{"compound": "ordered Sn₀.₅Si₀.₅O₂", "space_group": "P2, monoclinic", "method": "PBE", "a-axis length [Å]": 5.230, "b [Å]": 5.806, "c-axis lattice parameter [Å]": 9.795}
{"compound": "HfTiO4", "space_group": "C2/m", "system": "neutral Hf vacancy, 36-atom cell, from the pure elements", "method": "MACE-MPA-0 (machine-learned potential)", "defect formation energy [eV]": 14.46}
{"compound": "ordered Mg₀.₈Cd₀.₂O", "space_group": "Immm, orthorhombic", "method": "MACE-MPA-0 (machine-learned potential)", "mean atomic volume [Å³ per atom]": 10.5}
{"compound": "W₃Ni", "space_group": "Pm3̄m, cubic", "method": "PBE", "theoretical VBM–CBM gap [eV]": 0.00}